At the r2SCAN meta-GGA level, the (10-10) surface of TaBaS3 (P6_3/mmc) (BaS-terminated, with 2 S beneath) shows a work function Φ of 2.9 eV.